DFT results

CdTe4Zn3 in I-42m by DD-RSH-CAM with spin-orbit coupling => offset of the lowest direct gap above the band gap calculated with DD-RSH-CAM 0.00 eV
Bi3Cl10O10Y7 in Pm by DD-RSH-CAM with spin-orbit coupling => offset of the lowest direct gap above the band gap calculated with DD-RSH-CAM 0.04 eV
N3NaSi2 in Cmc21 by DD-RSH-CAM => offset of the lowest direct gap above the band gap calculated with DD-RSH-CAM 0.08 eV
Cl3RbSr in R-3 by DD-RSH-CAM with spin-orbit coupling => offset of the lowest direct gap above the band gap calculated with DD-RSH-CAM 0.00 eV
MgTe3Zn2 in I-4m2 by DD-RSH-CAM with spin-orbit coupling => offset of the lowest direct gap above the band gap calculated with DD-RSH-CAM 0.00 eV
AgClKNaSe in Cmc21 by DD-RSH-CAM with spin-orbit coupling => offset of the lowest direct gap above the band gap calculated with DD-RSH-CAM 0.01 eV
LaSiTe3 in R-3 by DD-RSH-CAM with spin-orbit coupling => offset of the lowest direct gap above the band gap calculated with DD-RSH-CAM 0.13 eV
MgO6PdW in P312 by DD-RSH-CAM with spin-orbit coupling => offset of the lowest direct gap above the band gap calculated with DD-RSH-CAM 0.07 eV
monazite-type AsBiO4 by DD-RSH-CAM with spin-orbit coupling => offset of the lowest direct gap above the band gap calculated with DD-RSH-CAM 0.08 eV
AlLu3O6 in R-3 by DD-RSH-CAM with spin-orbit coupling => offset of the lowest direct gap above the band gap calculated with DD-RSH-CAM 0.17 eV
O3P2 in P21 by DD-RSH-CAM => offset of the lowest direct gap above the band gap calculated with DD-RSH-CAM 0.00 eV
K2CdTe2 in Ibam by DD-RSH-CAM with spin-orbit coupling => offset of the lowest direct gap above the band gap calculated with DD-RSH-CAM 0.00 eV
BaCaIN in R3m by DD-RSH-CAM with spin-orbit coupling => offset of the lowest direct gap above the band gap calculated with DD-RSH-CAM 0.19 eV
Al2BeO4 in Pnma by DD-RSH-CAM => offset of the lowest direct gap above the band gap calculated with DD-RSH-CAM 0.00 eV
As2O5 in Pnma by DD-RSH-CAM with spin-orbit coupling => offset of the lowest direct gap above the band gap calculated with DD-RSH-CAM 0.01 eV
CsGaTe2 in C2/c by DD-RSH-CAM with spin-orbit coupling => offset of the lowest direct gap above the band gap calculated with DD-RSH-CAM 0.33 eV